Simulation summary

Compound, Space group, Case, Method, Volume [A^3/atom]
WTaC2, Pmm2, -, MACE-MPA-0 (machine-learned potential), 10.8
NiAlGe, F4̄3m, +0.8% axial strain in the [110] direction, HSE06 hybrid DFT, 14.6